Computed values

reactant complex (RC) of the protolysis Nb(OH)Cl4(g) + H2O(g) → Nb(OH)2Cl3(g) + HCl(g), singlet / ωB97X-D3(BJ) / distance between the H and Cl atoms that become bonded in the reaction 2.69 Å / Mayer bond order of the H–Cl bond formed in the reaction 0.00
the transition state of the gas-phase protolysis GeCl(OCH3)3 + CH3OH → Ge(OCH3)4 + HCl, singlet path / ωB97X-D3(BJ) / forming H–Cl bond length 1.71 Å / MBO of the forming H–Cl bond 0.37
the transition state of the gas-phase protolysis MoO(CH3O)Cl3 + CH3OH → MoO(CH3O)2Cl2 + HCl, singlet path / ωB97X-D3(BJ) / forming H–Cl bond length 1.49 Å / MBO of the forming H–Cl bond 0.60